Computed values

With HSE06, we obtain for HfCdO3 (R-3, #148) (ε_biax = +1.6% in the (10-10) plane) a lowest q = 0 optical phonon frequency ν_opt (minus sign if imaginary) of 95.94 cm-1.
Calculations on TlNaCdO2 (C2/m) with r2SCAN (remark: doubtful) yield a hole effective mass (harmonic mean over directions) of 3.618 m0.
Calculations on Cu2CaSi2N (I4/mmm, #139) with MS2 (remark: doubtful: it includes the strain energy of another functional's geometry) yield a heat of formation of -0.39 eV per atom.
With r2SCAN, we obtain for MgGeAs2 (Pna2_1, #33) a heat of formation of -0.36 eV per atom.